* Sc2CuAl3 in P-6m2: PBEsol product of resistivity and electron mean free path in the ab plane 14.71 10⁻¹⁶ Ω m², ρλ along the c-axis 11.13 10⁻¹⁶ Ω m², polycrystalline Poisson's ratio ν (Hill average) 0.216, speed of sound (longitudinal, polycrystalline) 6.865 km/s, transverse acoustic velocity vT in polycrystalline form 4.133 km/s, elastic-constant Debye temperature TD 527.4 K
* rhombohedral CuIr in #166: BEEF-vdW product of resistivity and electron mean free path in the ab plane 5.233 10⁻¹⁶ Ω m², ρλ along the c-axis 6.914 10⁻¹⁶ Ω m²
* tetragonal Zn2PdZr3 in #123: PBEsol product of resistivity and electron mean free path in the ab plane 13.49 10⁻¹⁶ Ω m², ρλ along the c-axis 12.28 10⁻¹⁶ Ω m², polycrystalline Poisson's ratio ν (Hill average) 0.395
* Sc2SbTe in R-3m, on the lattice of Sc2SbSe: r2SCAN product of resistivity and electron mean free path in the ab plane 14.92 10⁻¹⁶ Ω m², ρλ along the c-axis 15.68 10⁻¹⁶ Ω m²
* Pt in R-3m: r²SCAN+D3(BJ) product of resistivity and electron mean free path in the ab plane 3.760 10⁻¹⁶ Ω m², ρλ along the c-axis 6.234 10⁻¹⁶ Ω m²
* BaCa in P63/mmc, on the lattice of BaSr: PBEsol product of resistivity and electron mean free path in the ab plane 32.68 10⁻¹⁶ Ω m², ρλ along the c-axis 29.22 10⁻¹⁶ Ω m²
* cubic Pd in #225, uniaxially strained by -1.6% along [111]: optB88-vdW product of resistivity and electron mean free path in the ab plane 4.582 10⁻¹⁶ Ω m², ρλ along the c-axis 3.765 10⁻¹⁶ Ω m², strain energy 1.951 meV/atom, σ_uniaxial (tensile > 0) -2.704 GPa
* tetragonal Zn2RuLu in #139: r2SCAN product of resistivity and electron mean free path in the ab plane 12.27 10⁻¹⁶ Ω m², ρλ along the c-axis 14.44 10⁻¹⁶ Ω m²